Computed values

PBEsol run on ordered K2.5Na0.5SbO4 (P2) (remark: doubtful: the cell and its end members may not have kept one structure) finished: E_mix (ref. K3SbO4 and Na3SbO4, both P2/c) = 8.332 meV per atom